First-principles data

Crystal  System  Theory  Remark  Result
Al(CH3)Cl adsorbed on Al/Cu-terminated η2-CuAl(001) (axes b < c < a)  -  r2SCAN+rVV10//rev-vdW-DF2  the same calculation in rev-vdW-DF2 missed its lab check  formation energy ΔEf with respect to solid aluminum and gaseous CH4, HCl and H2 -1.55 eV
amorphous Al2O3 surface at a coverage of 7.2 F atoms per nm²  C atom (bonded to 3 H and C; one of 2 alike) of intact adsorbed AlMe2(OiPr), surface coverage 0.90 nm⁻²  PBEsol ΔSCF on r2SCAN+rVV10 geometries  not checked against measurements; one small patch, and a learned potential made the glass; the surface is metastable, as it has a lower form; a bond of the surface opens  shift in carbon 1s binding energy from that of carbon bonded to 3 H and one C in gaseous dimethylaluminium isopropoxide 0.28 eV
amorphous In-Ga mixed oxide with a molar In-to-Ga ratio of 1:5  Ga atom (bonded to 5 O at 1.82 to 2.26 Å), no defects, quench #7  r2SCAN with semicore states  such values missed their lab check; a learned potential made the glass  ⁷¹Ga C_Q 30.8 MHz
intermediate of the gas-phase ligand exchange Ru(CH3)Cp(CO)2 + AlCl3 → Ru(CH3)Cl(CO)2 + AlCpCl2  S = 0, new bonds formed and old bonds not yet broken  r2SCAN-D4//ωB97X-D3(BJ)  not checked against measurements  relative enthalpy at 298 K (vs. separated reactants) -24.6 kJ/mol
a 5-atom Fe cluster on Cu(100)  unreacted with the surface  RPBE  the same calculation in r2SCAN+rVV10 missed its lab check  energy change on going from the flat-lying to the heaped or upright form -0.43 eV
H diffusion along the bcc Mo Σ5[001](210) STGB  -  GGA-PBEsol  the same calculation in r2SCAN missed its lab check  Em of interstitial H along [001] 0.35 eV; Em of interstitial H along [1-20] 0.81 eV
zinc-blende silicon carbide  substitutional Y on the Si site, charge state q = 0, spin S = 1/2, defect density 1×10²⁰ cm⁻³  r2SCAN + T-matrix and Boltzmann transport  this method missed its lab check; leaves out scattering by the defect's spin or reorientation  average inverse relaxation time for phonon-defect scattering at 2 THz 2.0 ns⁻¹; average inverse relaxation time for phonon-defect scattering at 3 THz 90 ns⁻¹; average inverse relaxation time for phonon-defect scattering at 4 THz 230 ns⁻¹; average inverse relaxation time for phonon-defect scattering at 6 THz 95 ns⁻¹; average inverse relaxation time for phonon-defect scattering at 8 THz 100 ns⁻¹; average inverse relaxation time for phonon-defect scattering at 12 THz 79 ns⁻¹
the reaction NO* → N* + O* on Ir(100)  -  harmonic transition-state theory on r2SCAN+rVV10//rev-vdW-DF2  the same calculation in rev-vdW-DF2 missed its lab check on barriers  base-10 logarithm of the forward reaction rate constant in s⁻¹ at 200 °C 10.3; base-10 logarithm of the forward reaction rate constant in s⁻¹ at 300 °C 10.6; base-10 logarithm of the forward reaction rate constant in s⁻¹ at 400 °C 10.9; 300 °C reverse rate constant per site at unit coverages, log10(k/s⁻¹) 3.3